At the DFT-PBE level, ordered Ga₀.₈Al₀.₂As₀.₁P₀.₃Sb₀.₆ [P1] shows a mixing energy relative to Ga₄AlAs₂Sb₃ and Ga₄AlP₂Sb₃ in the Cm structure of -1.298 meV/atom.